Simulation summary

wurtzite AlN (space group P63mc), Ni on Al's site, charge -2, spin 1/2, about Cs symmetry, nucleus: Al with 4 N at 1.83 to 1.91 Å, 3.1 Å from the atom with the most spin, mean of 2 alike
functional: PBEsol on HSE06 geometries
remark: the isotropic part lacks core polarization
a_iso(²⁷Al): 6.38 MHz
b(²⁷Al) = (A_∥ − A_iso)/2: 0.73 MHz